Calculated properties

With B3LYP-D4/C-PCM with 12 explicit outer waters, we obtain for [Ru(C2H4N4)(OH)(H2O)4]²⁺(aq) (octahedral, doublet, ligand bound by 1 ring N, protonated at ring N; ligand, in any protonation state: 3-amino-1,2,4-triazole) an average Ru–N(ring) bond length of 2.023 Å, an average Ru–O distance to the hydroxo ligands of 1.955 Å, a ⟨r(Ru–OH2)⟩ of 2.105 Å, a number of hydrogen bonds donated to outer-sphere water molecules of 8 and a number of H-bonds accepted from outer-shell waters of 2.
Calculations on the gas-phase reaction NbF4(OiPr) → NbF4 + OiPr with a collision-limit estimate on ωB97M(2)//PBE0-D3(BJ) (remark: not checked against measurements) yield a log₁₀ of the upper-bound high-pressure-limit rate coefficient in s⁻¹ at 200 °C of -25.2, a log₁₀ of the upper-bound high-pressure-limit rate coefficient in s⁻¹ at 300 °C of -17.4 and a log₁₀ of the upper-bound high-pressure-limit rate coefficient in s⁻¹ at 400 °C of -12.0.
Calculations on an As-on-O substitution in alpha-quartz GeO2 (space group P3_121) with DD-RSH-CAM (remark: the host's gap may be too wide; this method missed its lab check) yield an acceptor level (0/-) above Ev of 6.37 eV and an acceptor level (0/-) below Ec of 2.29 eV.
Calculations on the loss of CO from Ru(CO)2(PH3) to give Ru(CO)(PH3) in the gas phase with ωB97M-V//ωB97X-D3(BJ) (remark: not checked against measurements; unsure, as CCSD(T) disagrees; a ground state's spin is unsure) yield a bond cleavage energy at 0 K of 1.64 eV.
Calculations on pseudomorphic W on TiN(111) with 1 ML O in place of the next N layer with DFT-PBEsol (remark: the same calculation in r2SCAN+rVV10 missed its lab check on wetting; an idealized termination) yield a formation energy per atom of monolayer 1 relative to the unstrained bulk metal (negative = wetting) of 2.58 eV, a layer-resolved formation energy per atom, ML 2, relative to unstrained bulk metal of -0.01 eV, a layer-resolved formation energy per atom, ML 3, relative to unstrained bulk metal of 0.68 eV, a change in surface energy on adding the first monolayer, relative to the bulk metal of 5.34 J m-2 and a mean adatom binding energy in the first ML, gas-phase atom reference (positive = bound) of 6.57 eV.
Calculations on gaseous OsS2⁺ (doublet, cation of: osmium disulfide) with ωB97X-D3(BJ) yield a Hirshfeld partial charge on osmium of 0.55 e, a Hirshfeld charge q(S) per atom of 0.22 e, a net Hirshfeld spin population at the Os site of 0.69 and a Hirshfeld ρs per S atom of 0.16.
With LC-ωPBE-D3(BJ)/SMD//B3LYP-D4 with no outer waters and a literature proton hydration energy, we obtain for the reversible dissociation of C7H6N2(aq) to C7H5N2⁻(aq) and H⁺(aq) (ligand, in any protonation state: benzimidazole) (remark: the same calculation in ωB97M-V/SMD missed its lab check; the method's mean absolute error on like measurements is 3.8 log units) a pKa (25 °C) of 19.1.
Calculations on O on Se's site in 2H-WSe2 (space group P63/mmc) (2H polytype, at the measured lattice, charge 0, atom: W with 1 O at 2.08 Å and 5 Se at 2.52 to 2.54 Å, 2.1 Å from the defect) with r²SCAN ΔSCF (remark: such values missed their lab check, which had only other elements) yield a W 4f binding energy shift with respect to the pristine bulk of 0.29 eV, an initial-state W 4f binding-energy shift with respect to the pristine crystal of 0.29 eV and a final-state contribution to the W 4f core-level shift relative to the perfect crystal of 0.00 eV.
With r²SCAN+rVV10, we obtain for the reaction Y(PMe3)* + 3 F* → Y vacancy + YF3(PMe3)(g) at a top Y atom (originally bonded to 8 F) on YF3(010) (1.66 nm² cell) (remark: not checked against measurements) a desorption energy of the etching product of 6.39 eV.
With B2GP-PLYP-D3(BJ)//ωB97X-D3(BJ), we obtain for the gas-phase dissociative ionization e⁻ + SnMe3(GeH3) → SnMe2(GeH3)⁺ + CH3 + 2 e⁻ (remark: not checked against measurements) a thermochemical reaction threshold ΔE(0 K) of 9.23 eV.
With PBE0-D3(BJ)//ωB97X-D3(BJ), we obtain for the gas-phase dissociative ionization e⁻ + SnMe3(OMe) → SnMe2(OMe) + CH3⁺ + 2 e⁻ (remark: not checked against measurements) a thermochemical reaction threshold ΔE(0 K) of 12.82 eV.
Calculations on single Hf atom on freestanding 1T-SnS2 monolayer with one S vacancy in the top S layer with rev-vdW-DF2 on r²SCAN+rVV10 geometries (remark: not checked against measurements; may not be converged; a trap on the path costs more to leave; from below, a trap on the path costs more to leave; the highest hop lies on one face, not in the crossing) yield an activation energy for passing through the sheet from above, starting from the landing site of 0.54 eV and an Eb(bottom→top) through the sheet, referenced to the landing site of 1.48 eV.
With DFT-r2SCAN, we obtain for an O atom (bonded to 2 In, 1 Ga and 1 Zn; 3.61 Å from the defect) at interstitial H (charge +1; as a hydroxyl; nearest metals Zn at 2.4 Å, In at 2.4 Å, In at 2.7 Å, In at 2.8 Å and In at 3.0 Å) in amorphous indium gallium zinc oxide with an atomic ratio of In:Ga:Zn = 4:2:3 (remark: such values missed their lab check; a learned potential made the glass) a C_Q (e²qQ/h) of ¹⁷O of 2.51 MHz and a ηQ of 0.61.
With DFT-r2SCAN, we obtain for the Σ15 (5-12)[11-2] symmetric tilt grain boundary in CsCl-type RuAl a r_max of interstitial sites (site centre to nearest nucleus) of 2.23 Å.
With optB88-vdW//rev-vdW-DF2, we obtain for the surface reaction CH3C(CH2)N(ads) + O(ads) → CH3C(CH)N(ads) + OH(ads) on Mo(111) (remark: the same calculation in rev-vdW-DF2 missed its lab check) a reaction barrier referenced to the separately adsorbed reactants of 0.88 eV.
With PBE0-D3(BJ)/SMD//B3LYP-D4 with no outer waters, we obtain for the aqueous conversion of [Ce(C2HO4)(H2O)7]²⁺ (capped square antiprismatic, doublet, ligand bound by 2 carboxyl O, protonated at carboxyl O) to [Ce(C2HO4)(H2O)8]²⁺ (tricapped trigonal prismatic, doublet, ligand bound by 1 carboxyl O, protonated at carboxyl O) (balanced by liquid water; ligand, in any protonation state: oxalate) (remark: not checked against measurements) a standard free energy change ΔG° at 25 °C of 10.0 kJ mol⁻¹.
With r²SCAN molecular dynamics, we obtain for one impact of a neutral 50 eV Ar atom on amorphous SiO2 with 1.4 free OH per nm² (incident at 30° from the normal, on a line that passes 1.84 Å from O 1.0 Å below the top and 1.53 Å from O 2.8 Å below the top, slab at 0 K, depths below the host's highest atom, negative above it) (remark: one trajectory, not a mean; a learned potential made the glass) a rise in potential energy 130.6 fs into the simulation of 9.23 eV and a rise in potential energy 171.1 fs into the simulation of 8.61 eV.
Calculations on the reaction Si-N + HF → Si-F + H-N of one molecule with one Si-N bond in amorphous SiCN:H dielectric whose H atomic fraction is 39% (represented by Si36N22C28H54) (one representative 1.73 Å bond, attacked Si coordinated by 1 H and 3 N, leaving N by 3 Si at 100° and 131° to that bond) with PBE0-D3(BJ) on r²SCAN+rVV10 geometries (remark: barely checked against measurements; the glass is a bond-switching model; probably about 0.2 eV too low, to judge by coupled cluster on molecules; the attacked bond doesn't fully break; a higher saddle may lie on the way) yield an ETS (vs. free gas + empty glass) of 0.89 eV and an activation energy relative to the molecule's lowest-energy state next to the bond of 1.40 eV.
Calculations on the reaction HfCl* + 3 F* → Hf vacancy + HfF3Cl(g) at a top Hf atom (originally bonded to 6 F) on a-HfOF2 (1.39 nm² surface cell) with RPBE//r²SCAN+rVV10 (remark: not checked against measurements; one site of one small amorphous model) yield a desorption energy of the etching product of 0.67 eV.
With DFT-HSE06, we obtain for a Se-on-O substitution in sapphire (Al2O3) (total magnetic moment 0 μB for q = +4 and 1 μB for q = +3) (remark: it has rearranged away from the named sites; one charge is never the lowest (negative U); an unsure charge correction) a transition level (4+/3+) above Ev of 3.25 eV and a transition level (4+/3+) below Ec of 4.87 eV.
With r²SCAN+rVV10, we obtain for C2H4 adsorbed on bare Ru(0001) (coverage 0.99 per nm², intact) an E_def(surface) of 0.14 eV, a ΔE_def of the adsorbate of 1.41 eV, an interaction energy of the deformed adsorbate and surface of -3.24 eV, a ΔEc,nl on adsorption (nonlocal dispersion term) of -0.34 eV, an adsorption ΔZPE of -0.01 eV and an ω_max of the adsorbate (harmonic) of 3119 cm⁻¹.
Calculations on a full inhibitor layer of butanethiol (bound by BuSH + NH2* → C4H9S* + NH3) on Si(100)-(2×1):NH2,H (one pair per dimer, NH2 confined to one side of the dimer row) (3.4 molecules per nm² in a 1.18 nm² surface cell) with HSE06-D3(BJ)//r²SCAN+rVV10 (remark: r2SCAN+rVV10 missed its lab check on layers' densities and losses; this layer may not form) yield an average ΔE of reaction per molecule of -0.71 eV and a ΔE for re-adding the most weakly bound molecule to the layer of -0.61 eV.
With LAK ΔSCF on r²SCAN geometries, we obtain for an O atom (of a hydroxyl; neighbours Ga at 2.15 Å (which has 6 O), In at 2.26 Å (5 O), In at 2.40 Å (5 O); H at 0.998 Å; 1.0 Å from the defect) at interstitial H (charge -1; as a hydroxyl; nearest metals Ga at 2.4 Å, Zn at 2.6 Å, In at 2.7 Å, Ga at 2.8 Å and In at 2.9 Å) in amorphous In-Ga-Zn oxide (In:Ga:Zn = 3:2:1) (remark: a learned potential made the glass; it may ionize in a larger cell; metals trap two of the electrons, and in HSE06 such forms are almost never as stable as charge +1; without the cell's charged background, about 0.2 eV higher per unit of positive charge) an O 1s core-level binding energy shift relative to the O average in the defect-free film of 1.10 eV.
With rev-vdW-DF2, we obtain for Al(CH3)Br adsorbed on Al-terminated Al3Ti(110) (remark: this method missed its lab check) a formation energy relative to Al(s), HBr(g), CH4(g) and H2(g) of -1.72 eV.
Calculations on the aqueous cleavage of the Si-Si bond of SiH-Si at a corner of a ten-atom cage cut from silicon and capped with H, as on a (111) face (a cluster model of silicon) by F⁻ (1 M etchant, 3 more waters treated explicitly, associative channel) with ωB97M-V/SMD//B3LYP-D4 (remark: this method missed its lab check; no saddle was found, so a constrained structure stands in for it) yield an electronic energy of TS2 (Si–Si bond cleavage) relative to separated reactants of 39.5 kJ mol⁻¹ and an electronic energy at the third saddle point (forming Si···O bond) with the separated reactants taken as zero of 43.3 kJ mol⁻¹.
Calculations on one sodium atom on free-standing graphene with a double vacancy whose 4 edge atoms are replaced by oxygen (activated state for permeation through the membrane) with r²SCAN+rVV10 yield an atom–sheet distance, measured from the sheet's mid-plane of 0.00 Å, a Bader effective charge of Na, positive for electron loss of 0.88 e, a shortest Na–O interatomic distance of 2.02 Å and an E_def of the sheet of 0.64 eV.
With ωB97X-D3(BJ), we obtain for the vapor-phase conversion of RuF5 and Zn(C2H5)2 into Ru(C2H5)F4 and Zn(C2H5)F by exchange of ligands a reaction entropy ΔSr (298 K, 1 bar) of 16.2 J/(mol K) and a ΔZPE_rxn of 2.3 kJ mol⁻¹.
Calculations on a lone copper adatom at an A step on Cu(111) whose edge has tungsten in every second site with transition-state theory on RPBE with PBEsol's prefactor (remark: the same calculation in r2SCAN+rVV10 missed its lab check on barriers; the slab's magnetism may be an artefact; the added element's arrangement is assumed; only a scale, as the barrier is under 3 kT) yield a terrace diffusion hop rate per path at 25 °C of 1.1e+11 s⁻¹, a terrace diffusion hop rate per path at 100 °C of 2e+11 s⁻¹, a terrace diffusion hop rate per path at 250 °C of 3.9e+11 s⁻¹ and a terrace diffusion hop rate per path at 400 °C of 5.7e+11 s⁻¹.
With PBEsol ΔSCF on r²SCAN geometries, we obtain for C on N's site next to interstitial O in β-Si3N4 (space group P63/m) (charge -1, on the N site with 3 Si at 1.73 to 1.74 Å, atom: O with 1 C at 1.49 Å and 1 Si at 1.87 Å, part of the defect) (remark: such values missed their lab check) an O 1s core-level shift with respect to O_N in the +1 charge state of -4.11 eV.
Calculations on an interstitial N2 molecule in amorphous In-Ga oxide (In:Ga = 1:1) (at a site beside a void where it rests at charge 0 as an N2 molecule, with N bonded to no metal, and N bonded to no metal, Fermi level at the conduction band minimum, against N2 gas) with HSE06 (relaxed in HSE06) (remark: a learned potential made the glass; not checked against measurements; without dispersion; one site in one model) yield a formation energy in charge state 0 of 0.99 eV.
With rev-vdW-DF2, we obtain for MoH2(cyclo[CCHCHCHCH])Cp adsorbed on Mo/N-terminated β-Mo2N(001) a shortest bond between an Mo atom of the adsorbate and an Mo atom of the surface of 2.78 Å, a nearest surface Mo distance from adsorbate C of 2.23 Å, a nearest surface Mo distance from adsorbate H of 1.87 Å, a maximum Mo–C bond distance in the adsorbate of 2.38 Å, a longest carbon-carbon bond length in the adsorbate of 1.51 Å and a maximum Mo–H bond distance in the adsorbate of 1.87 Å.
With harmonic transition-state theory on r²SCAN+rVV10//rev-vdW-DF2, we obtain for the elementary step *SiIOC(CH3)(CHC(CH3)(O)) → *acac + *SiI over IrSi(011) (Si-terminated, cell with b < a < c) (acac: acetylacetonate) (remark: the same calculation in rev-vdW-DF2 missed its lab check on barriers; an adsorbate has partly split; a much lower path may exist) a lg(k_rev/s⁻¹) at 300 °C, site-normalised, unit coverages of 8.6.